Simulation summary

crystal; system; functional; remark; result
SiO2 on Si3N4; "added Si atom (bonded to 3 N at 1.76 to 1.79 Å and 1 Si at 2.40 Å; 6.6 Å into the amorphous Si3N4 from the interface) at interstitial Si (charge 0; 6.6 Å into the amorphous Si3N4 from the interface) in a stack"; PBEsol ΔSCF on HSE06 geometries; "atoms' shifts narrowly missed their lab check; one small model of the interface; includes a wider rearrangement of the stack; a bond of the stack has broken; the frozen core made Si's shifts 12% too large in test molecules"; "silicon 2p binding energy minus its average over the interior of the amorphous Si3N4 lacking the defect -1.28 eV; ΔE_init(Si 2p) relative to the mean binding energy inside defect-free a-Si3N4 -1.03 eV; Si 2p CLS, screening part (ref. mean line inside defect-free a-Si3N4) -0.25 eV"
Si4O5N2 on Si(001); "Si atom (bonded to 2 O at 1.64 to 1.67 Å, 1 N at 1.73 Å and 1 Si at 2.42 Å; 1.5 Å from the defect's centre; 1.5 Å into the amorphous Si4O5N2 from the interface) at an N vacancy (charge 0; spin moment 1 μB; 0.4 Å into the amorphous Si4O5N2 from the interface) in a stack"; PBEsol ΔSCF on HSE06 geometries; "atoms' shifts narrowly missed their lab check; one small model of the interface; the mean of any spin-split line; the frozen core made Si's shifts 12% too large in test molecules"; change in the same atom's Si 2p binding energy on introducing the defect -0.46 eV
SiO2-covered 4H-SiC(11-20); "Si atom (bonded to 3 O at 1.61 to 1.63 Å and 1 Si at 2.35 Å; 1.3 Å from the defect's centre; 4.8 Å into the amorphous SiO2 from the interface) at an O vacancy (charge 0; 4.4 Å into the amorphous SiO2 from the interface) in a stack"; HSE06 ΔSCF; "atoms' shifts narrowly missed their lab check; one small model of the interface; the frozen core made Si's shifts 12% too large in test molecules; includes this model's interface dipole"; Si 2p CLS vs. the mean BE inside defect-free 4H-SiC 1.91 eV
SiO2/Si0.75Ge0.25(110) strained to Si; "Si atom (bonded to 4 O at 1.58 to 1.76 Å; 2.4 Å from the defect's centre; 6.0 Å into the amorphous SiO2 from the other interface) at interstitial H (charge +1; 4.9 Å into the amorphous SiO2 from the interface) in a stack"; HSE06 ΔSCF; "atoms' shifts narrowly missed their lab check; one small model of the interface; the frozen core made Si's shifts 12% too large in test molecules; includes this model's interface dipole"; Si 2p binding energy shift referenced to the average in the interior of defect-free Si0.75Ge0.25 5.73 eV
HfO2/SiO2 on Si0.75Ge0.25(001) strained to Si; "Si atom (bonded to 3 Si at 2.35 to 2.37 Å and 1 Ge at 2.39 Å; 3.9 Å from the defect's centre; 7.3 Å into the Si0.75Ge0.25 from the Si0.75Ge0.25/SiO2 interface at the channel's upper face) at a Si vacancy (charge 0; spin moment 2 μB; 7.3 Å into the Si0.75Ge0.25 from the Si0.75Ge0.25/SiO2 interface at the channel's upper face) in a stack"; PBEsol ΔSCF on HSE06 geometries; "atoms' shifts narrowly missed their lab check; one small model of the interface; the alloy is an ordered stand-in; the mean of any spin-split line; the frozen core made Si's shifts 12% too large in test molecules"; change in the same atom's Si 2p binding energy on introducing the defect -0.16 eV
orthorhombic Hf0.5Zr0.5O2(100) slab supported on non-crystalline SiO2; "Si atom (bonded to 3 O at 1.63 to 1.70 Å and 1 Al at 2.53 Å; bonded to the added Al; at the interface) at an O vacancy with 2 Al in place of Hf and Zr beside it (charge -2; 1.0 Å into the orthorhombic Hf0.5Zr0.5O2 from the interface) in a stack"; PBEsol ΔSCF on HSE06 geometries; "atoms' shifts narrowly missed their lab check; one small model of the interface; the alloy is an ordered stand-in; the frozen core made Si's shifts 12% too large in test molecules"; "change in the same atom's Si 2p binding energy on introducing the defect -1.77 eV; contribution of initial-state effects to the silicon 2p XPS shift compared with the same atom without the defect -1.39 eV; final-state contribution to the Si 2p core-level shift relative to the same atom without the defect -0.38 eV"
SiO2 on (001) silicon; "Si atom (bonded to 1 H at 1.45 Å and 3 O at 1.62 to 1.65 Å; bonded to the added H; 1.9 Å into the amorphous SiO2 from the interface) at a regular Si-Si bond with added 2 H (charge 0; 1.2 Å into the amorphous SiO2 from the interface) in a stack"; HSE06 ΔSCF; "atoms' shifts narrowly missed their lab check; one small model of the interface; the frozen core made Si's shifts 12% too large in test molecules"; change in the same atom's Si 2p binding energy on introducing the defect 0.37 eV
a-SiO2-coated a-InGaZnO4 (model structure 2); "Si atom (bonded to 4 O at 1.57 to 1.77 Å; 2.7 Å from the defect's centre; 5.1 Å into the amorphous SiO2 from the interface) at an O vacancy with added H (charge +3; 4.6 Å into the amorphous SiO2 from the interface) in a stack"; PBEsol ΔSCF on HSE06 geometries; "atoms' shifts narrowly missed their lab check; one small model of the interface; includes a wider rearrangement of the stack; atoms move off their sites; the passivant doesn't stay bonded at the defect; the frozen core made Si's shifts 12% too large in test molecules"; "change in the same atom's Si 2p binding energy on introducing the defect 2.08 eV; contribution of initial-state effects to the silicon 2p XPS shift compared with the same atom without the defect 2.23 eV; final-state contribution to the Si 2p core-level shift relative to the same atom without the defect -0.15 eV"
pseudomorphic Si0.5Ge0.5/Si(001); "Si atom (bonded to 2 Si at 2.35 to 2.59 Å and 2 Ge at 2.38 to 2.49 Å; 2.1 Å from the defect's centre; 3.5 Å into the Si0.5Ge0.5 from the interface) at a Ge vacancy (charge -2; 2.1 Å into the Si0.5Ge0.5 from the interface) in a stack"; HSE06 ΔSCF; "atoms' shifts narrowly missed their lab check; one small model of the interface; the frozen core made Si's shifts 12% too large in test molecules"; Si 2p binding energy shift referenced to the average in the interior of defect-free Si0.5Ge0.5 -0.68 eV